DFT results

When the reaction OctSH → C8H17S* + H* (by S-H scission, opening one of the surface's Si-O bonds; OctSH = 1-octanethiol) on OH-terminated amorphous SiO$_{2}$ (4.1 OH nm⁻²) (2.90 nm² supercell, gas pressure 10 Pa) is calculated with transition-state theory on ωB97M-V//r²SCAN+rVV10 (remark: r2SCAN+rVV10 missed its lab check on sticking probabilities; a lower path may exist; one patch of a glass that a learned potential made; the slab has a lower form; with estimated vibrations), the Arrhenius activation energy for reaction from the adsorbed state (250 °C) is 1.89 eV, the log10 k$_{fwd}$ (k$_{fwd}$ in s⁻¹, adsorbed reactant) at 250 °C is -6.3, the log10 of the reverse rate constant in s⁻¹ at 250 °C is 0.8 and the log10 of the forward rate per site in s⁻¹ at 250 °C, ignoring the reverse reaction is -11.4.